First-principles data

Compound  Symmetry  Case  Functional  Electronic density of states near the Fermi level (within about 0.2 eV) [states/eV per atom]
Rh-Ag compound RhAg$_{4}$  I4/m  +2.4% uniaxial strain along [001]  r2SCAN+rVV10  0.430